Calculated properties

Calculations on neutral N(i) in Cu4Te2S (P2_1/m) (28-atom cell, from the pure elements) with PET-OMat-S (machine-learned potential) yield a formation energy E_f of 1.73 eV.
With r²SCAN+rVV10, we obtain for neutral Vac(P) in Na2Li2SrP2 (R-3m) (49-atom cell, from the pure elements) a formation energy E_f of 4.17 eV.
Calculations on neutral Vac(Cu) (site 1 of 5) in Cu14ZnIn (P4/mmm) (32-atom cell, from the pure elements) with HSE06 hybrid DFT (remark: doubtful: it includes the strain energy of another functional's geometry) yield a formation energy E_f of 1.06 eV.
Calculations on neutral Y(Sc) in YSc2GaN (P4/mmm) (30-atom cell, from the pure elements) with HSE06 hybrid DFT (remark: doubtful: it includes the strain energy of another functional's geometry) yield a formation energy E_f of 0.37 eV.
Calculations on a neutral Ge vacancy (site 3 of 4) in Ge7Si (P-4m2) (32-atom cell, Si-rich) with r2SCAN meta-GGA (remark: doubtful) yield a formation energy E_f of 2.77 eV.
With HSE06 hybrid DFT, we obtain for neutral Co(Pt) in CoPtGe2 (P2_1/m) (32-atom cell, from the pure elements) (remark: doubtful: it includes the strain energy of another functional's geometry) a formation energy E_f of 1.83 eV.
Calculations on neutral Vac(Co) in Mg4Co (I4/m) (60-atom cell, Co-rich) with SevenNet-l3i5 (machine-learned potential) yield a formation energy E_f of -0.05 eV.
Calculations on neutral Se(i) in Sn3Ge3Se5Te (P3m1) (36-atom cell, from the pure elements) with DFT (PBEsol) yield a formation energy E_f of 1.55 eV.
With mBEEF, we obtain for neutral Vac(Ga) (site 2 of 5) in Ga5N3P2 (R3m) (30-atom cell, from the pure elements) (remark: doubtful: it includes the strain energy of another functional's geometry) a formation energy E_f of 5.08 eV.
With DFT-LDA, we obtain for a neutral O interstitial in YSc2InN4 (Cmmm) (32-atom cell, from the pure elements) (remark: doubtful: it includes the strain energy of another functional's geometry) a formation energy E_f of -0.98 eV.
With PET-OMAD-S (machine-learned potential), we obtain for neutral Ga(Al) (site 2 of 4) in Ga3Al5As8 (Pmm2) (64-atom cell, from the pure elements) a formation energy E_f of 0.26 eV.
Calculations on neutral Vac(P) (site 2 of 4) in Al4P3As (Amm2) (32-atom cell, from the pure elements) with PBEsol+D3 (remark: doubtful: it includes the strain energy of another functional's geometry) yield a formation energy E_f of 4.11 eV.